DFT-PBEsol gives HgMgS4Zn2 (I-42m) a cell volume per atom of 21 Å^3/atom.

MS1 gives Mn8Cr (I4/mmm) (remark: doubtful) a N(E) within ~0.2 eV of E_F of 1.030 states/eV per atom, a spin polarisation near the Fermi level of 4.79 % and a highest spin moment of any atom of 0.862 μ_B.

LAK predicts that SnTe (Pnma) has a calculated bandgap energy of 0.4 eV. Experimentally, SnTe (rock salt) has a band gap of 0.18 eV (300 K, direct).

SCAN predicts that GeSe2 (P41212) (+3% shear, axes [100] and [001]) has a median photon energy hν for optical transitions of 4.673 eV.